| formula | symmetry | case | theory | remark | result |
|---|---|---|---|---|---|
| NiCu5Al2 | P4/mmm | neutral Al-on-Cu antisite (next to 4 Al, 6 Cu and 2 Ni), 32-atom cell | PBEsol | - | density of states within about 0.4 eV of the Fermi energy 0.338 states/eV per atom |
| Rh4YSr2Sb3 | P-4m2, #115 | - | HSE06 | - | density of states within about 0.4 eV of the Fermi energy 0.474 states/eV per atom |
| NiPt4Ba2Ge3 | P-4m2, #115 | - | HSE06 | - | density of states within about 0.4 eV of the Fermi energy 0.527 states/eV per atom |
| Te3Se4 | C2/m, #12 | - | rVV10 | - | density of states within about 0.4 eV of the Fermi energy 0.271 states/eV per atom |
| Pt2Ca2SiGe | P21, #4 | - | rev-vdW-DF2 | - | density of states within about 0.4 eV of the Fermi energy 0.305 states/eV per atom |
| RuFe2CrNb2 | C2/m, #12 | - | SCAN+rVV10 | doubtful | density of states within about 0.4 eV of the Fermi energy 1.029 states/eV per atom; spin polarization near the Fermi level -15.61 %; maximum site-projected spin moment 1.890 μB |
| ZrNi2Si2 | I4/mmm | Cr substituting for Zr, 1 in 5 | BLYP | - | density of states within about 0.4 eV of the Fermi energy 0.598 states/eV per atom; spin polarization near the Fermi level 0.15 %; total spin magnetic moment of the cell 2.588 μB; maximum site-projected spin moment 3.066 μB |
| CaCu4Si3 | P4/mmm | - | HSE12 | - | density of states within about 0.4 eV of the Fermi energy 0.272 states/eV per atom |
| PdPtTi2 | Cmmm, #65 | - | r2SCAN | - | density of states within about 0.4 eV of the Fermi energy 1.054 states/eV per atom |
| Sc2Y3 | R-3m, #166 | neutral scandium vacancy, supercell size: 35 atoms | HSE06 | - | density of states within about 0.4 eV of the Fermi energy 1.325 states/eV per atom |
| SnSi4C | Cm, #8 | - | LDA | - | density of states within about 0.4 eV of the Fermi energy 0.132 states/eV per atom |
| D019 WIr3 | P63/mmc | - | vdW-DF3-opt1 | - | density of states within about 0.4 eV of the Fermi energy 0.580 states/eV per atom |
| In6Au4Ba | P-6m2, #187 | - | PBEsol | doubtful | density of states within about 0.4 eV of the Fermi energy 0.380 states/eV per atom |
| Cu7Ni5 | P3m1, #156 | manganese on the copper site (site 6 of 7), 14.3% Mn-doped | HSE06 | - | density of states within about 0.4 eV of the Fermi energy 0.279 states/eV per atom; spin polarization near the Fermi level -17.03 %; total spin magnetic moment of the cell 8.902 μB; maximum site-projected spin moment 4.088 μB |
| AgCsCl3 | I4/mmm, #139 | - | HSE06 | doubtful | density of states within about 0.4 eV of the Fermi energy 0.183 states/eV per atom |
| Sn5GaAu4Pt2 | P1, #1 | well-separated dopants | r2SCAN | - | density of states within about 0.4 eV of the Fermi energy 0.360 states/eV per atom; binding energy Eb of the defect pair (negative for attraction) -0.029 eV |
| V2WNbS5Te3 | Pm, #6 | - | r²SCAN+D3(BJ) | - | density of states within about 0.4 eV of the Fermi energy 0.357 states/eV per atom; spin polarization near the Fermi level -40.44 %; maximum site-projected spin moment 1.322 μB; mixing enthalpy with respect to Pm W2V2S5Te3 and Pm Nb2V2S5Te3 0.534 meV/atom |
| LaGaAl | P63/mmc | Pb substituting for Ga, 1 in 8 | r2SCAN | - | density of states within about 0.4 eV of the Fermi energy 0.495 states/eV per atom |
| Al3Pt5 | Pbam, #55 | nickel on the platinum site (next to 5 Al and 7 Pt), 1 of 20 replaced | r²SCAN+rVV10 | - | density of states within about 0.4 eV of the Fermi energy 0.287 states/eV per atom |
| SnPdTe4 | P21/c, #14 | - | MS-B86bl | - | density of states within about 0.4 eV of the Fermi energy 0.526 states/eV per atom |
| Mo2TiWTe8 | P-6m2, #187 | iodine on the tellurium site (site 1 of 4), 1 of 24 replaced | rVV10 | - | density of states within about 0.4 eV of the Fermi energy 0.425 states/eV per atom |
| CoMnO4 | C2/m, #12 | chromium on the manganese site, 1 of 6 replaced | rVV10 | doubtful | density of states within about 0.4 eV of the Fermi energy 0.530 states/eV per atom; spin polarization near the Fermi level 73.66 %; total spin magnetic moment of the cell 11.01 μB; maximum site-projected spin moment 2.495 μB |
| WNb2ZrN4 | P3m1, #156 | tantalum on the niobium site (site 1 of 2), 1 of 8 replaced | r2SCAN | - | density of states within about 0.4 eV of the Fermi energy 0.297 states/eV per atom |
| SrPd4Ag | F-43m | Ba substituting for Sr, 1 in 4 | r²SCAN+SOC | - | density of states within about 0.4 eV of the Fermi energy 0.587 states/eV per atom |